Simulation summary

At the PBEsol level, Bi₂ScAlO₆ (R3, no. 146) shows a mean electronic relative permittivity of 6.247, a long-wavelength refractive index (mean over directions) of 2.499 and a birefringence (extraordinary less ordinary index) of -0.072.

According to r2SCAN, Tl2BaSn2Te4 (C2/m) (+1.5% uniaxial strain along [010]) (remark: doubtful) has a mean electronic relative permittivity of 12.19 and a long-wavelength refractive index (mean over directions) of 3.491.

According to r²SCAN+D3(BJ), Cs₂ThBr₅I (I4mm, no. 107) has a mean electronic relative permittivity of 3.128, a long-wavelength refractive index (mean over directions) of 1.768 and a birefringence (extraordinary less ordinary index) of 0.023.

At the PBEsol level, InHBr (C2/m, no. 12) shows a mean electronic relative permittivity of 4.833 and a long-wavelength refractive index (mean over directions) of 2.198.